α-cristobalite SiO2(101) with 4.9 single silanols per nm², reaction O-H* + BF3 → O-BF2* + HF (first ligand exchange), 1.63 nm² cell; HSE06-D3(BJ)//r²SCAN+rVV10 with a CCSD(T) cluster correction (remark: not checked against measurements); initial-state adsorption energy ΔE_ads (negative if energetically favourable) -0.63 eV; net energy change from isolated reactants to isolated products -0.04 eV; pre-desorption reaction energy E_rxn (vs. separated reactants) -0.55 eV; desorption energy E_des of the gaseous product 0.51 eV